r²SCAN+rVV10 run on zinc tin arsenide (R3m, no. 160), at a temperature of 300 K finished: frequency ω at which the normalized cumulative κL of 100 nm grains reaches 50% = 58 1/cm, frequency ω at which the normalized cumulative κL of 100 nm grains reaches 90% = 108 1/cm
r²SCAN+rVV10 run on AmOBr (P4/nmm), at 300 K finished: median phonon group velocity (heat-carrying modes, κ_max direction) = 1.6 km/s, median lifetime of heat-carrying phonons along the direction of highest thermal conductivity = 12 ps
r²SCAN+rVV10 run on Ba2Sr2As2O (I4/mmm, no. 139), at a temperature of 300 K finished: third- to second-order force ratio F3/F2 in percent at classical thermal displacements = 17, four-phonon percentage of the total scattering rate of heat-carrying phonons = 14, off-diagonal contribution to lattice thermal conductivity in percent = 9
r²SCAN+rVV10 run on Sr6TeSe5 (C2/m, no. 12), at a temperature of 300 K finished: third- to second-order force ratio F3/F2 in percent at classical thermal displacements = 19, four-phonon percentage of the total scattering rate of heat-carrying phonons = 13
r²SCAN run on cesium sulfate (Pnma, no. 62) finished: highest polar LO phonon frequency = 1152 1/cm
r²SCAN+U run on Lu2Co(SO4)2(TeO3)2 (P-1, no. 2), at a temperature of 600 K finished: median heat-carrier MFP = 13 nm, median vg of heat-carrying phonons = 2.2 km/s, median lifetime of the phonons responsible for heat conduction = 5.0 ps
r²SCAN run on SrGa4O7 (Pmn21, no. 31) finished: powder SHG coefficient = 0.57 pm/V, maximum SHG coefficient d for parallel pump and harmonic polarizations = 0.98 pm/V, Miller's delta = 0.056 pm/V
r²SCAN + spin-orbit coupling run on α-cesium bifluoride, p-type carriers finished: (S²σ/τ)_max at T = 300 K = 12 ×10¹⁰ W/(m K² s), (S²σ/τ)_max at T = 600 K = 19 ×10¹⁰ W/(m K² s), (S²σ/τ)_max at T = 900 K = 19 ×10¹⁰ W/(m K² s)